First-principles data

- SrZn2Sb2 (11-20) surface [P-3m1, no. 164], film thickness 6.7 Å: PBEsol surface formation energy 0.54 J/m^2
- beta-SbO2 (001) surface [C2/c, no. 15], film thickness 11.8 Å: r2SCAN+rVV10 surface formation energy 1.59 J/m^2
- RhPt (11-20) surface [R-3m, no. 166], film thickness 9.5 Å: PBEsol surface formation energy 2.51 J/m^2
- Y2O3 (0001) surface [R-3c, no. 167], film thickness 7.5 Å: PET-OMAD-S+D3(BJ) (machine-learned potential) surface formation energy 1.84 J/m^2; vs experiment: Y2O3 (cubic, Ia-3): mean surface energy = 1.66 J/m² (surface enthalpy)
- LiAgCl2 (110) surface [P4/mmm, no. 123], film thickness 10.7 Å: PBE (remark: doubtful: it includes the strain energy of another functional's geometry) surface formation energy 0.03 J/m^2
- Th2S3-type Ti2O3 (100) surface, film thickness 15.8 Å: MACE-MPA-0+D3(BJ) (machine-learned potential) surface formation energy 1.47 J/m^2
- MoAg (010) surface [P21/m, no. 11], film thickness 8.2 Å: PBE (remark: doubtful: it includes the strain energy of another functional's geometry) surface formation energy 1.68 J/m^2
- PtAl (110) surface [P4/mmm, no. 123], film thickness 6.8 Å: PBEsol (remark: doubtful: it includes the strain energy of another functional's geometry) surface formation energy 1.16 J/m^2
- ordered NbAs0.5P0.5 (100) surface [Pmm2, no. 25], film thickness 5.1 Å: PBEsol surface formation energy 2.66 J/m^2
- NbMoAs2 (010) surface [P21/m, no. 11], film thickness 6.9 Å: PBE surface formation energy 1.57 J/m^2
- ordered NiGe0.5Si0.5 (100) surface [P21, no. 4], film thickness 14.0 Å: MACE-MPA-0 (machine-learned potential) surface formation energy 0.72 J/m^2
- CdSb (010) surface [Pbca, no. 61], film thickness 8.3 Å: TPSS (remark: doubtful: it includes the strain energy of another functional's geometry) surface formation energy 0.30 J/m^2